PET-MAD-S 1.6 (machine-learned potential) run on Al₃MoC₄ [R3̄m] finished: elastic constant C44 = 98.04 GPa, νH = 0.339, polycrystalline longitudinal elastic wave velocity vl = 8.310 km s⁻¹, aggregate shear-wave velocity VS = 4.105 km s⁻¹, Debye characteristic temperature from elastic data = 642.8 K
PET-OMat-S (machine-learned potential) run on KFeF₆ [R3̄] finished: elastic constant C44 = 6.38 GPa, νH = 0.336, polycrystalline longitudinal elastic wave velocity vl = 3.078 km s⁻¹, aggregate shear-wave velocity VS = 1.528 km s⁻¹, Debye characteristic temperature from elastic data = 206.0 K
MACE-MPA-0 (machine-learned potential) run on LaCuSe₃ [R3̄c] finished: elastic constant C44 = 4.34 GPa, maximum zone-centre vibrational frequency of the computational cell = 181.1 1/cm, νH = 0.439, polycrystalline longitudinal elastic wave velocity vl = 3.668 km s⁻¹, aggregate shear-wave velocity VS = 1.207 km s⁻¹, Debye characteristic temperature from elastic data = 145.1 K
DFT-r2SCAN run on RhCoInAl [F4̄3m] (remark: doubtful: the cells may be in different spin or electronic states, so their differences needn't come from the stated change) finished: elastic constant C44 = 80.55 GPa
PET-OMat-S (machine-learned potential) run on MnFe₄Al₃ [P4/mmm] finished: elastic constant C44 = 142.7 GPa, νH = 0.266, polycrystalline longitudinal elastic wave velocity vl = 6.855 km s⁻¹, aggregate shear-wave velocity VS = 3.869 km s⁻¹, Debye characteristic temperature from elastic data = 566.3 K
SevenNet-0 (machine-learned potential) run on AcFeO₆Br [P312] finished: elastic constant C44 = 43.24 GPa, νH = 0.310, polycrystalline longitudinal elastic wave velocity vl = 5.151 km s⁻¹, aggregate shear-wave velocity VS = 2.705 km s⁻¹, Debye characteristic temperature from elastic data = 370.7 K
MACE-MPA-0 (machine-learned potential) run on Ru₈Ga [I4/mmm] finished: elastic constant C44 = 176.2 GPa, νH = 0.266, polycrystalline longitudinal elastic wave velocity vl = 6.122 km s⁻¹, aggregate shear-wave velocity VS = 3.456 km s⁻¹, Debye characteristic temperature from elastic data = 473.2 K
PET-OMat-S (machine-learned potential) run on ordered YHf₁.₅Zr₀.₅Rh₃ [I4mm] finished: elastic constant C44 = 40.41 GPa, νH = 0.364, polycrystalline longitudinal elastic wave velocity vl = 4.223 km s⁻¹, aggregate shear-wave velocity VS = 1.954 km s⁻¹, Debye characteristic temperature from elastic data = 247.4 K
PET-OMat-S (machine-learned potential) run on BaRuCoO₆ [P3̄1m] finished: elastic constant C44 = 19.49 GPa, νH = 0.348, polycrystalline longitudinal elastic wave velocity vl = 4.746 km s⁻¹, aggregate shear-wave velocity VS = 2.291 km s⁻¹, Debye characteristic temperature from elastic data = 314.0 K
DFT-PBEsol run on Ca₄HgPb₂ [R3̄m] finished: elastic constant C44 = 22.56 GPa, νH = 0.223, polycrystalline longitudinal elastic wave velocity vl = 3.337 km s⁻¹, aggregate shear-wave velocity VS = 1.993 km s⁻¹, Debye characteristic temperature from elastic data = 208.8 K
PET-OMat-S (machine-learned potential) run on ordered TiCoPdGa₀.₅Al₀.₅ [P4̄m2] finished: elastic constant C44 = 77.33 GPa, νH = 0.399, polycrystalline longitudinal elastic wave velocity vl = 4.987 km s⁻¹, aggregate shear-wave velocity VS = 2.045 km s⁻¹, Debye characteristic temperature from elastic data = 285.8 K
MACE-MPA-0 (machine-learned potential) run on CoTi₃Cu₄ [P4mm] finished: elastic constant C44 = 70.65 GPa, νH = 0.374